Computed values

bare β-Ga2O3(010), surface Ga atom (bonded to 5 O; 1.7 Å below the adsorbate-free surface's top heavy atom) beside reacted SiHMe3 (split into C3H9Si (on O) and H (on Ga)), coverage 0.73 per nm² / r²SCAN ΔSCF on r²SCAN+rVV10 geometries (remark: its lab check passed, but had no case like this; the surface is metastable, as it has a lower form; other products may be lower) / gallium 2p3/2 core-electron binding energy shift (ΔCEBE) from the same level in the substrate: 0.05 eV / initial-state Ga 2p3/2 chemical shift referenced to the substrate signal: 0.05 eV / final-state (screening) contribution to the Ga 2p3/2 binding energy shift from the substrate line: 0.00 eV
clean GaAs(110), surface Ga atom (bonded to 3 As, and to O of the adsorbate; 0.4 Å below the adsorbate-free surface's top heavy atom) beside intact adsorbed hexafluoroacetylacetone (enol), θ = 0.74 nm⁻² / HSE06 ΔSCF on r²SCAN+rVV10 geometries (remark: its lab check passed, but had no case like this) / gallium 2p3/2 core-electron binding energy shift (ΔCEBE) from the same level in the substrate: 0.02 eV